Computed values

compound & space group & case & theory & remark & result \\
\hline
amorphous InGaZnO4 (a-InGaZnO4) & - & O atom (bonded to 1 Ga and 2 Zn; 2.49 Å from the defect) at an O vacancy holding two H (charge +2; as one H on metal and a hydroxyl; the missing O was bonded to 2 In, 1 Ga and 1 Zn; nearest metals In at 2.0 Å, Zn at 2.1 Å, Ga at 2.3 Å, In at 2.8 Å and Zn at 3.2 Å) & r2SCAN & such values missed their lab check; a learned potential made the glass & oxygen-17 quadrupolar coupling C_Q 5.69 MHz; quadrupolar asymmetry 0.17 \\
TS3 for Si–N cleavage by H3PO4 in the SiCN cluster model Si(NH2)3-NHCH3 in aqueous solution & - & 3 further explicit waters, etchant at 1 mol/L, associative path; at this point: Si-O forms & ωB97M-V/SMD//B3LYP-D4 & - & Si–N(leaving group) Wiberg bond index 0.49; central Si atomic charge (IAO) 1.72 e; net atomic charge of the leaving N from IAO population analysis -0.61 e; Wiberg bond index of the forming Si–O bond 0.17 \\
bare Ru(0001) & - & (cyclopentadienyl)tris(dimethylamido)hafnium adsorbed on a full inhibitor layer of methanesulfonic acid (bound by MeSO3H → CH3SO3* + ½ H2; 5.7 per nm²), less one molecule per cell,, 1.57 nm² cell & r²SCAN+rVV10 & - & min. d(H···H) between adsorbate and inhibitor 2.09 angstrom; vertical distance of the precursor's Hf above the undisturbed layer's highest heavy atom 3.3 angstrom; net molecular charge in the adsorbed state (Bader partitioning) 0.02 e \\
bare NiAl(110) surface & - & C atom (bonded to 2 F, and to Ni of the surface) of intact adsorbed CF2, coverage 1.08 per nm² & r²SCAN ΔSCF on r²SCAN+rVV10 geometries & its lab check passed, but had no case like this; at best metastable, as a reacted form is lower & C 1s core-electron binding energy (CEBE) from E_F on a scale anchored to one measured line 287.13 eV \\
bare RuAl(110) surface & - & surface Ru atom (bonded to 6 Al and 4 Ru, and to O and C of the adsorbate; 0.1 Å above the adsorbate-free surface's top heavy atom; one of 3 alike) beside intact adsorbed tricarbonyl(1,3-cyclohexadiene)ruthenium, coverage 1.00 per nm² & RPBE ΔSCF on r²SCAN+rVV10 geometries & its lab check passed, but had no case like this & Ru 3d5/2 binding energy shift relative to the substrate peak 0.26 eV \\
monoclinic hafnium oxide & - & Os_{Hf} center, net spin 0 μB at charge -2 and 1 μB at charge -3 & HSE06 & a lower electronic state was found; one charge is never the lowest (negative U); one vibration describes it poorly; such values missed their lab check & electron–phonon coupling strength (Huang–Rhys factor) in charge state -2, from the geometry of charge state -3 93; ħω_eff, charge state q = -2, along the -2/-3 configuration coordinate 21 meV; ħω_eff, charge state q = -3, along the -2/-3 configuration coordinate 21 meV \\
cubic Pt3O4 (platinum(II,IV) oxide) & Pm-3n, #223 & r2SCAN structure & LAK & - & ρ₀λ product (constant mean free path approximation) 16.7 ×10⁻¹⁶ Ω m² \\
a-SiO2 (4.1 OH/nm²) & - & reaction [C4H7O2]* + HfCp(NMe2)3 → NMe2* + [C4H7O2]Hf(C5H5)(NMe2)2 (HfCp(NMe2)3 = (cyclopentadienyl)tris(dimethylamido)hafnium) at a full inhibitor layer of butanoic acid (bound by nPrCOOH + OH* → C4H7O2* + H2O; 3.4 per nm²), less one molecule per cell,, 1.45 nm² cell & r²SCAN+rVV10 & an unconfirmed saddle; one patch of a glass that a learned potential made; the slab has a lower form & Bader charge of the reacting Si atom at the transition state 3.31 e; Bader charge of the reacting O atom at the transition state -1.42 e; Bader charge of the reacting Hf atom at the transition state 2.36 e; Bader charge of the reacting N atom at the transition state -1.24 e \\
amorphous In-Ga-Zn oxide (In:Ga:Zn = 4:1:1) & - & O atom (neighbours In at 2.06 Å (which has 4 O), Ga at 2.14 Å (5 O), In at 2.19 Å (5 O), Zn at 2.28 Å (5 O); 2.59 Å from the defect) at an O vacancy (charge +2; the missing O was bonded to 3 In and 1 Ga; nearest metals In at 2.2 Å, In at 2.4 Å, Ga at 2.6 Å, In at 2.8 Å and In at 3.8 Å), 1 eV broadening, energy scale calibrated to ZnO's measured peak & LAK with a full core hole on r²SCAN geometries & such values missed their lab check; a learned potential made the glass & O K-edge onset energy (σ = 0.25 Mb) 530.02 eV; centre of gravity of the oxygen K-edge X-ray absorption spectrum over 528–548 eV 538.05 eV; photon energy of the 1st of 5 absorption maxima at the oxygen K edge 530.5 eV; O K-edge photoabsorption peak location (no. 2 of 5) 533.4 eV; O K-edge absorption peak energy (3rd of 5 peaks) 536.4 eV; O K-edge XANES peak energy (peak 4 of 5) 539.4 eV \\
non-crystalline SiOₓ of composition x = 1.5 (Si44O66 cell) & - & reaction Si-Si + HF → Si-F + H-Si of one molecule with one Si-Si bond, at one 2.33 Å bond picked for a low transition state, with the attacked Si bonded to 2 O and 2 Si, and the leaving Si to 2 O and 2 Si at angles of 101°, 111° and 122° to the bond, in the product & r²SCAN+rVV10 & the glass is a bond-switching model & attacked silicon to leaving silicon distance 3.38 angstrom; Si···F separation of the attacked centre and the guest molecule's F 1.62 angstrom; F(molecule)–H(transferred) distance 2.25 angstrom; r(leaving Si···transferred H) 1.48 angstrom \\
Si3Ge (P-4m2) with N on 6.25% of the Ge sites (7.5×10²⁰ cm⁻³) & - & ordered alloy, periodic array of neutral dopants, at the undoped r2SCAN lattice, site symmetry m, no spin-orbit coupling & TASK on r²SCAN geometries & not checked against measurements; another form is close in energy, and other methods may prefer it; one dopant per cell can't show mixed charge states & free-carrier-to-dopant ratio n_free/N_dop (carriers in host bands) 0.00 \\
aqueous-phase reaction of HF2⁻ with Si(SiH3)2(OH)-SiH3 (Si cluster model) that breaks the Si-Si bond & - & 3 further explicit waters, etchant at 1 mol/L, an alternative to the lowest path found, associative path & r²SCAN-D4/SMD//B3LYP-D4 & this method missed its lab check & effective activation Gibbs energy at 25 °C (maximum rise above the lowest preceding minimum, reactants included) 80.4 kJ/mol \\
pristine Mo(110) & - & reaction EtSH → SEt* + H* (by S-H scission; EtSH = ethanethiol), 1.12 nm² cell & rev-vdW-DF2//r²SCAN+rVV10 & not checked against measurements & reaction energy to the adsorbed products, relative to the separated reactants -3.30 eV \\
aqueous reaction Si(NH2)3-NH2 + HF + H3PO4 (Si–N cleavage, silicon nitride cluster model) & - & 3 further explicit waters, etchant at 1 mol/L, its parts already together, associative path & r²SCAN-D4/SMD//B3LYP-D4 & this method missed its lab check; the change with temperature is unreliable; ωB97M-V's Si-N barriers are far below those from measured etch rates & log10 of the Eyring rate constant per bond (s⁻¹) at 80 °C and 1 M preassociated etchant -3.2; log10 of the Eyring rate constant per bond (s⁻¹) at 160 °C and 1 M preassociated etchant 0.0 \\
GaN(10-10) slab with a single H adsorbed on every top-layer N and a single NH2 on every top-layer Ga & - & band of the symmetric N-H stretch of weakly hydrogen-bonded NH2 bonded to Ga (6 modes per cell), 1.0 nm² cell & PBEsol & not checked against measurements; rough, from few k-points & IR intensity per cell summed over both in-plane directions 1100 km/mol \\
reaction in which HO2⁻ in water oxidizes the silicon–silicon bond of the Si model cluster SiF3-Si(SiH3)3 & - & 3 further explicit waters, etchant at 1 mol/L, multistep oxidation & ωB97M-V/SMD//B3LYP-D4 & this method missed its lab check; no saddle was found, so a constrained structure stands in for it & G(TS1) − G(separated reactants) for Si–O formation at 25 °C 19.7 kJ/mol \\